Simulation summary

Crystal & Space group & Case & Functional & Remark & Result \\
\hline
SiO$_{2}$ (amorphous, Si:OH = 6:1, model formula Si$_{36}$O$_{75}$H$_{6}$) & - & reaction Si-OH + CH3OH → Si-OCH3 + H2O of one molecule with one Si-OH bond, single site chosen for low TS energy, bond length: 1.61 Å, attacked Si coordination: 4 O, leaving O coordination: 1 H + 1 Si, bond angle at that O: 121° & r²SCAN+rVV10 & the glass is a bond-switching model; the highest of 2 saddles; includes a lasting rearrangement of the glass & ΔZPE‡ relative to the separated gas molecule and glass host -0.03 eV \\
Si3N4 on Si(001) & - & added F atom (bonded to 1 Si at 1.62 Å; 0.2 Å into the Si from the interface) at an N vacancy with added 2 F (charge 0; spin moment 1 μB; at the interface) in a stack & HSE06 ΔSCF & atoms' shifts narrowly missed their lab check; one small model of the interface; the mean of any spin-split line & Si-VBM-referenced F 1s binding energy E$_{b}$ with single-line calibration to experiment 684.85 eV \\
Ta4N3 & I4/mmm & interstitial Be, vacancy-ordered rock-salt structure & PBEsol on r²SCAN geometries & not checked against measurements & solution energy of Be relative to bulk Be 1.34 eV \\
wurtzite aluminum nitride & - & N-Si pair (N$_{\mathrm{i}}$–Si$_{\mathrm{Al}}$), charge state +1, Cs symmetry & PBEsol at r²SCAN's lattice & - & bond length r(N–N) in the defect center 1.363 Å; mean separation of the defect's silicon atom from 4 neighbouring nitrogen atoms 1.743 Å \\
bond cleavage in Si$_{2}$Cl$_{6}$* giving SiCl$_{2}$SiCl$_{3}$* + Cl* on Si-terminated C54-TiSi$_{2}$(111) after preadsorption of 13.2 F atoms nm⁻² & - & A = 1.36 nm² & RPBE//rev-vdW-DF2 & the layer has a lower arrangement that the search missed; the surface itself rearranges; counts from the reactant's rearranged layer; the top may be too high, as its layer is in a higher form than the reactant's; the search may have missed a lower arrangement of the layer; may include a further rebuilding of the surface; the layer is metastable; the barrier may be too low, as DFT didn't follow the whole path & E$_{TS}$ − E(gas-phase reactant) 1.86 eV \\
glassy TiSi$_{2}$O$_{6}$ & - & one Kr atom, at one cell's bottleneck, in a ring of 2 Ti, 4 Si and 6 O atoms, centred 1.86 Å from the nearest atom of the undisturbed glass, closest contact Kr to O 2.73 Å & PBE0-D3(BJ) on r²SCAN+rVV10 geometries & not checked against measurements; a learned potential made the glass & E$_{a}$ for permeation (highest transition state on the easiest route through the glass vs. the free gas) 2.06 eV; activation energy for diffusion, from the most stable site to the top of the easiest path through the glass 2.33 eV \\
BP (F-43m) with Be on 1.56% of the B sites (6.7×10²⁰ cm⁻³) & - & periodic array of neutral dopants, at the undoped r2SCAN lattice, no spin-orbit coupling & HSE06 on r²SCAN geometries & not checked against measurements & rigid-band Fermi energy measured downward from the valence band edge of the dopant-free host at matched hole density 0.228 eV; electronic density of states at E$_{F}$ from the undoped band structure, held rigid with the same number of valence band holes 4.5e+21 per eV per cm³ \\
B3 aluminum arsenide & - & Al-site vacancy (VAl), total magnetization (μB): 3 for q = 0, 2 for q = -1 & r2SCAN meta-GGA & the spin is unsure; this method missed its lab check & (0/−1) CTL above the VBM 0.56 eV; (0/−1) CTL below the CBM 1.25 eV \\